formula & case & functional & remark & result \\
\hline
N vacancy near the interface of pseudomorphic Al$_{0.5}$Ga$_{0.5}$N on GaN(0001) & 6.1 Å from interface 1 into the Al$_{0.5}$Ga$_{0.5}$N facing the Ga-polar (0001) face of GaN, bonded to 2 Al plus 2 Ga & HSE06 & one site in one model; this method missed its lab check & isotropic Ga-69 hyperfine coupling constant of the atom with the largest spin density, charge state +2 96.9 MHz \\
interstitial H near Si$_{3}$N$_{4}$-covered polar faces of GaN & z = 2.5 Å into the GaN from interface 2, GaN N face (000-1) against Si$_{3}$N$_{4}$, coordination 1 N (q = +1) and 2 Ga (q = -1) & HSE06 & one site in one model; the H stays a proton, with its electrons on the stack's own atoms; this method missed its lab check & isotropic Ga-69 hyperfine coupling constant of the atom with the largest spin density, charge state 0 2450.6 MHz \\
N vacancy close to the Si$_{3}$N$_{4}$/Al$_{0.25}$Ga$_{0.75}$N interface for the two polar orientations of Al$_{0.25}$Ga$_{0.75}$N & site 3.9 Å inside Al$_{0.25}$Ga$_{0.75}$N from interface 1, where the metal face (0001) of Al$_{0.25}$Ga$_{0.75}$N meets Si$_{3}$N$_{4}$, with 4 Ga nearest neighbours & HSE06 & one site in one model; this method missed its lab check & isotropic Ga-69 hyperfine coupling constant of the atom with the largest spin density, charge state +2 90.8 MHz \\
N vacancy with added 2 H near the interface of pseudomorphic Al0.25Ga0.75N on GaN(0001) & at a depth of 1.6 Å in GaN, measured from interface 1 between its Ga face (0001) and Al$_{0.25}$Ga$_{0.75}$N & HSE06 & one site in one model; this method missed its lab check & isotropic Ga-69 hyperfine coupling constant of the atom with the largest spin density, charge state 0 1064.2 MHz \\